Calculations on a neutral Ni vacancy in Y2IrNiAl [Imm2] (30-atom cell) with r2SCAN yield an avg. 1NN radial relaxation around the defect (+ outward, − inward) of 0.031 Å and a maximum host-atom displacement of 0.111 Å.
Calculations on a neutral Sn vacancy in ScCuSnS3 [Cmc21] (36-atom cell) with r2SCAN yield an avg. 1NN radial relaxation around the defect (+ outward, − inward) of 0.058 Å and a maximum host-atom displacement of 1.558 Å.
Calculations on the V<sub>O</sub><sup>×</sup> defect (site 5 of 6) in ZnBiO<sub>3</sub> [P-1] (40-atom cell) with r2SCAN yield an avg. 1NN radial relaxation around the defect (+ outward, − inward) of 0.119 Å and a maximum host-atom displacement of 0.308 Å.
With r2SCAN, we obtain for the V<sub>Hg</sub><sup>×</sup> defect in BeHg<sub>3</sub>Te<sub>4</sub> [P-43m] (32-atom cell) an avg. 1NN radial relaxation around the defect (+ outward, − inward) of -0.252 Å and a maximum host-atom displacement of 0.274 Å.
With r2SCAN, we obtain for a neutral Zn vacancy in Tl2ZnSiTe4 [I-42m] (32-atom cell) an avg. 1NN radial relaxation around the defect (+ outward, − inward) of 0.133 Å and a maximum host-atom displacement of 0.278 Å.
Calculations on the Cu<sub>Zn</sub><sup>×</sup> defect (site 1 of 3) in Y<sub>2</sub>Cu<sub>3</sub>Zn<sub>4</sub>Al [P-4m2] (40-atom cell) with r2SCAN yield an avg. 1NN radial relaxation around the defect (+ outward, − inward) of -0.022 Å and a maximum host-atom displacement of 0.028 Å.
Calculations on a neutral Ta vacancy in Ta2Pt9Ag [P4/mmm] (24-atom cell) with r2SCAN yield an avg. 1NN radial relaxation around the defect (+ outward, − inward) of -0.012 Å and a maximum host-atom displacement of 0.126 Å.
With r2SCAN+D3(BJ), we obtain for V_Rh (q = 0) in Ag2RhCl6 [R-3] (supercell size: 36 atoms) an avg. 1NN radial relaxation around the defect (+ outward, − inward) of 0.261 Å and a maximum host-atom displacement of 2.499 Å.
With r2SCAN, we obtain for a neutral O vacancy (site 2 of 6) in ScZn3AlO6 [R3m] (33-atom cell) an avg. 1NN radial relaxation around the defect (+ outward, − inward) of -0.207 Å and a maximum host-atom displacement of 0.257 Å.
Calculations on the V<sub>Ni</sub><sup>×</sup> defect in NiCu<sub>3</sub> [I4/mmm] (32-atom cell) with r2SCAN yield an avg. 1NN radial relaxation around the defect (+ outward, − inward) of -0.018 Å and a maximum host-atom displacement of 0.022 Å.
Calculations on a neutral Sc vacancy in Sc4Ru3In [P4/mmm] (32-atom cell) with r2SCAN yield an avg. 1NN radial relaxation around the defect (+ outward, − inward) of -0.130 Å and a maximum host-atom displacement of 0.917 Å.
Calculations on a neutral Na-on-Al antisite in NaAlPb2O6 [R3] (40-atom cell) with r2SCAN yield an avg. 1NN radial relaxation around the defect (+ outward, − inward) of 0.239 Å and a maximum host-atom displacement of 0.328 Å.
Calculations on the V<sub>O</sub><sup>×</sup> defect (next to 1 Ir and 1 W) in IrWO<sub>5</sub> [Amm2] (28-atom cell) with r2SCAN yield an avg. 1NN radial relaxation around the defect (+ outward, − inward) of 0.379 Å and a maximum host-atom displacement of 0.864 Å.
Calculations on the V<sub>Mg</sub><sup>×</sup> defect in LiMgCl<sub>2</sub>Br [P2<sub>1</sub>/m] (30-atom cell) with r2SCAN yield an avg. 1NN radial relaxation around the defect (+ outward, − inward) of 0.323 Å and a maximum host-atom displacement of 1.263 Å.
Calculations on the V<sub>Sb</sub><sup>×</sup> defect in Sc<sub>2</sub>Ti<sub>2</sub>BiSb [I4mm] (30-atom cell) with r2SCAN yield an avg. 1NN radial relaxation around the defect (+ outward, − inward) of -0.037 Å and a maximum host-atom displacement of 0.141 Å.
Calculations on the Vac<sub>Te</sub><sup>×</sup> defect (site 4 of 4) in MoVTe<sub>4</sub> [P-3m1] (36-atom cell) with r2SCAN+rVV10 yield an avg. 1NN radial relaxation around the defect (+ outward, − inward) of 0.472 Å and a maximum host-atom displacement of 1.738 Å.
Calculations on the V<sub>Mg</sub><sup>×</sup> defect (14-fold site) in Mg<sub>5</sub>GaSn [P4/mmm] (28-atom cell) with r2SCAN yield an avg. 1NN radial relaxation around the defect (+ outward, − inward) of -0.042 Å and a maximum host-atom displacement of 0.109 Å.
With r2SCAN, we obtain for a neutral Ti vacancy (10-fold site) in Ti2PtNiSi2 [R3m] (24-atom cell) an avg. 1NN radial relaxation around the defect (+ outward, − inward) of -0.135 Å and a maximum host-atom displacement of 1.238 Å.
Calculations on a neutral Bi-on-Cr antisite in BiCrF6 [R-3] (32-atom cell) with r2SCAN yield an avg. 1NN radial relaxation around the defect (+ outward, − inward) of 0.235 Å and a maximum host-atom displacement of 0.631 Å.
With r2SCAN+D3(BJ), we obtain for a neutral S vacancy (site 8 of 10) in TiSn3NbS10 [P3m1] (45-atom cell) an avg. 1NN radial relaxation around the defect (+ outward, − inward) of 0.362 Å and a maximum host-atom displacement of 0.386 Å.
With r2SCAN, we obtain for a neutral Nb-on-Ta antisite (14-fold site) in Ta3NbMo2 [P4/mmm] (24-atom cell) an avg. 1NN radial relaxation around the defect (+ outward, − inward) of -0.001 Å and a maximum host-atom displacement of 0.010 Å.
With r2SCAN, we obtain for the V<sub>Ca</sub><sup>×</sup> defect (site 1 of 2) in Ca<sub>3</sub>Pt<sub>4</sub>Ga<sub>4</sub> [I-42m] (33-atom cell) an avg. 1NN radial relaxation around the defect (+ outward, − inward) of -0.086 Å and a maximum host-atom displacement of 0.242 Å.
With HSE06, we obtain for a neutral Te vacancy in Pb5S2SeTe2 [C2/m] (30-atom cell) an avg. 1NN radial relaxation around the defect (+ outward, − inward) of -0.105 Å and a maximum host-atom displacement of 0.373 Å.
With r2SCAN, we obtain for a neutral Ni vacancy (11-fold site) in Ni5GeSi [P4/mmm] (28-atom cell) an avg. 1NN radial relaxation around the defect (+ outward, − inward) of -0.029 Å and a maximum host-atom displacement of 0.114 Å.